Simulation summary

EAM (force field) gives NiFe (space group R-3m) a relative energy vs. the P42/mmc polymorph of -8.80 meV per atom.